First-principles data

Q: What does DFT-PBEsol give for TaHfC2 in R-3m?
A: The density of states within about 0.2 eV of the Fermi level is 0.276 states/eV per atom, the mean Fermi velocity is 7.491 10⁵ m/s, the Drude plasma energy (mean over directions) is 6.283 eV, the Drude plasma energy (in the basal plane) is 6.183 eV, the Drude plasma energy (along c) is 6.479 eV and the resistivity times mean free path, ρλ (mean over directions) is 10.05 10⁻¹⁶ Ω m².